Task: estimate the r2SCAN+rVV10 result for the reaction O-Al(NMe2)2* + NH3 → O-Al(NH2)(NMe2)* + HNMe2 (co-reactant's ligand exchange; following O-H* + Al(NMe2)3 → O-Al(NMe2)2* + HNMe2; the grafted Al is bonded to one O and one OH of the surface) on OH-terminated α-cristobalite SiO$_2$(101) with 4.9 OH nm⁻² as single silanols (lateral cell size 1.63 nm²).
Answer: position of the slab's highest filled level on the vacuum scale prior to the reaction step -5.39 eV, energy of the slab's lowest unoccupied state relative to the vacuum level before reaction -1.24 eV, vacuum-aligned highest occupied eigenvalue of the slab in the final state without any gas-phase product -5.37 eV and slab LUMO energy relative to vacuum after the reaction step (any gaseous product removed) -1.30 eV

Task: estimate the rev-vdW-DF2 result for the band of the Ge-H stretch of GeH2 bonded to two Si (the lower in wavenumber of 2 such; one mode per cell) at the reacting site before the step Cl* + H* → HCl(g) (with one atom from each of two neighbouring top atoms that aren't dimerised (GeH-Cl and GeH-H); each site atom also has an outer H) on otherwise H-covered Si(001)-2×1 (2.4 nm² cell) (remark: not checked against measurements).
Answer: infrared intensity per cell for polarization perpendicular to the surface 4.3 km/mol

Task: estimate the ωB97M-V/SMD//B3LYP-D4 result for the Ge-H bond of GeH$_3$-H oxidized by aqueous H$_2$O$_2$ in the presence of F⁻ (concerted oxidation pathway, 3 extra explicit waters, 1 mol L⁻¹ pre-associated etchant) (remark: this method missed its lab check; probably too high, as this functional overestimates saddles with a long O-O bond; ωB97M-V's barriers for Ge and SiGe are far above those from measured etch rates).
Answer: overall free-energy barrier ΔG‡ (25 °C, largest climb from the reactants or any earlier minimum) 165.3 kJ mol⁻¹ and base-10 logarithm of the per-bond Eyring rate in s⁻¹ at 25 °C and a pre-associated etchant concentration of 1 mol L⁻¹ -16.2

Task: estimate the DD-PBE0 on HSE06 geometries result for B on Ga's site next to Mg on Ga's site in wurtzite GaN (P63mc) (charge 0, spin 1/2, about C1 symmetry, nucleus: Ga with 4 N at 1.92 to 1.94 Å, 1.94 Å from the atom with the most spin).
Answer: nuclear quadrupole coupling constant (NQCC) of gallium-69 12.1 MHz and site spin magnetisation (Voronoi-cell integration) -0.002 electrons

Task: estimate the optB88-vdW//rev-vdW-DF2 result for CoCl$_2$* scission to CoCl* + Cl* on Si-terminated CoSi$_2$ (111) precovered by 9.0 Cl nm⁻² (lateral cell area: 1.12 nm²) (remark: the same calculation in rev-vdW-DF2 missed its lab check on clean surfaces' barriers; the saddle has no imaginary mode on a rigid slab; the surface itself rearranges; the layer rearranges into a higher form than its reference, and a lower one may exist; may include a further rebuilding of the surface; the saddle is mainly another motion than the bond's breaking).
Answer: ΔE$_a$,app (covered − clean), with gas-phase reference states 2.87 eV

Task: estimate the HSE06 result for the germanium-zirconium pair ($\mathrm{Ge_{Al}}$–$\mathrm{Zr_{Al}}$) in sapphire (aluminium oxide) (charge -1, spin 1/2, about C3 symmetry, nucleus: Zr with 6 O at 2.01 to 2.18 Å, part of the defect, 2.68 Å from the atom with the most spin) (remark: the isotropic part is numerically unsure by about 3 MHz; the isotropic part lacks core polarization).
Answer: A(⁹¹Zr) principal value (smallest in magnitude) -19.8 MHz, ⁹¹Zr hyperfine interaction tensor eigenvalue of second-largest magnitude -19.8 MHz and A(⁹¹Zr) principal value (largest in magnitude) -43.1 MHz

Task: estimate the HSE06 on r2SCAN geometries result for an O atom (bonded to 2 In and 1 Ga; 2.41 Å from the defect) at an O vacancy (charge +2; the missing O was bonded to 3 In; nearest metals In at 2.5 Å, In at 2.6 Å, In at 2.9 Å, Ga at 3.1 Å and In at 3.2 Å) in amorphous oxide of In and Ga in the atomic ratio 3:1 (remark: such values missed their lab check; a learned potential made the glass; includes a lasting rearrangement of the glass).
Answer: ¹⁷O QCC (C_Q) 5.32 MHz

Task: estimate the r²SCAN result for nickel impurity atoms dissolved in tantalum mononitride (#189) (Δμ$_i$ ≤ 0 and vacancy E$_f$ ≥ 0 as the only bounds on the rich limits, no limits from other compounds) (remark: this method missed its lab check; may not be converged with the cell's size; this route is in doubt).
Answer: equilibrium activation energy for diffusion by the Ta vacancy mechanism, relative to its most stable site (Ta-rich limit) 6.42 eV and activation energy for Ta-vacancy-mediated diffusion at equilibrium under N-rich conditions, referenced to the most stable site 3.72 eV